According to PBE0-D3(BJ)/SMD//B3LYP-D4, the aqueous cleavage of the Si-N bond of Si(OSiH3)2(NH2)-NHSiH3 (a cluster model of silicon oxynitride) by HF2⁻ with NH4⁺ (3 further explicit waters, etchant at 1 mol/L, its parts already together, associative path) (remark: this method missed its lab check) has a Gibbs energy of the reactant complex relative to the separated reactants (25 °C) of 19.5 kJ/mol, a Gibbs energy of the first transition state relative to the separated reactants (Si-F forms, 25 °C) of 32.1 kJ/mol, a Gibbs energy of the first intermediate relative to the separated reactants (adduct, 25 °C) of -19.0 kJ/mol, a Gibbs energy of the second transition state relative to the separated reactants (Si-F forms, 25 °C) of 21.3 kJ/mol, a Gibbs energy of the second intermediate relative to the separated reactants (adduct, 25 °C) of -11.7 kJ/mol and a Gibbs energy of the third transition state relative to the separated reactants (H transfer, 25 °C) of -12.9 kJ/mol.

At the r2SCAN with half a core hole level, an O atom (neighbours Zn at 1.94 Å (which has 4 O), Zn at 1.95 Å (4 O), Zn at 2.01 Å (4 O), In at 2.11 Å (6 O)) in amorphous InGaZnO4 cooled from the melt at 3 K/ps (defect-free, quenched sample 7, 1 eV broadening, energy scale calibrated to ZnO's measured peak) (remark: such values missed their lab check; a learned potential made the glass) shows an onset of the O K-edge absorption (where the cross-section reaches 0.25 Mb) of 532.59 eV, a centroid of the O K-edge absorption (over 528 to 548 eV) of 538.97 eV, a peak energy of the O K-edge absorption (1st of 2 peaks) of 536.0 eV and a peak energy of the O K-edge absorption (2nd of 2 peaks) of 539.4 eV.

At the HSE06 ΔSCF on r2SCAN+rVV10 geometries level, a C atom (in C2H5; bonded to 3 H and C) of the adsorbed product of the step Ge-H* + ZnEt2 → Ge-Et* + ZnHEt on Ge(100)-(2×1), with one H on each dimer atom (coverage 0.78 per nm²) (remark: the product may have lower forms) shows a core-level C 1s binding energy (from the vacuum level of the adsorbate-free surface, calibrated to one measured line) of 289.31 eV.

According to HSE06 ΔSCF, a Ge atom (bonded to 3 Ge at 2.47 to 2.49 Å; 0.0 Å from the defect's centre; 1.3 Å into the Ge from the interface) at a Ge dangling bond (backed by three Ge) (charge -1; 1.3 Å into the Ge from the interface) in a stack of GeO2/Ge(001) interface (remark: atoms' shifts narrowly missed their lab check; one small model of the interface) has a core-level Ge 2p binding-energy shift (relative to the same atom without the defect) of -1.14 eV.